First-principles data

DFT-r2SCAN gives cubic LuInF6 (space group Fm-3m, cubic) a density ρ of 4.52 g/cm3, an energy relative to competing phases of 41 meV per atom and a cohesive energy Ec of 5.06 eV/atom.
DFT-r2SCAN gives rhombohedral Li2Pd2Bi (space group R-3m, rhombohedral) a density ρ of 8.64 g/cm3, an energy relative to competing phases of 52 meV per atom, a cohesive energy Ec of 3.16 eV/atom and a DOS(EF) of 0.38 per eV per atom.